crystal & symmetry & case & theory & remark & defect formation energy [eV] \\
\hline
ordered Ga0.25Al0.75Sb & I-42m & neutral Sb on the Ga site, supercell size: 32 atoms, reference: pure elements & r2SCAN & doubtful & 1.84 \\
In3Ir2Mg3Pt & P-62m & neutral missing Mg atom, supercell size: 27 atoms, reference: pure elements & OFR2 & doubtful: it includes the strain energy of another functional's geometry & 1.63 \\
Ag3Se4V & P-43m & neutral Ag self-interstitial, supercell size: 32 atoms, reference: pure elements & MACE-MPA-0 (machine-learned potential) & - & 0.35 \\
Bi2SSe2 & - & neutral missing Se atom (6-fold site) in a sheet, supercell size: 35 atoms, reference: pure elements & r2SCAN & - & 2.11 \\
Hf3NbC2Si2 & P3m1 & neutral Nb-on-Hf antisite (site 1 of 3), 32-atom cell, from the pure elements & PBEsol & - & 0.33 \\
B6Fe5Ni & Amm2 & neutral missing Fe atom (site 1 of 3), supercell size: 36 atoms, reference: pure elements & BEEF-vdW & doubtful: it includes the strain energy of another functional's geometry & 1.52 \\
Br4I2K2Te & C2/m & neutral missing K atom, supercell size: 36 atoms, reference: pure elements & PET-OMat-S+D3(BJ) (machine-learned potential) & - & 3.85 \\
Se2TeY4 & R-3m & neutral Se self-interstitial, supercell size: 28 atoms, reference: pure elements & rev-vdW-DF2 & doubtful: it includes the strain energy of another functional's geometry & -3.34 \\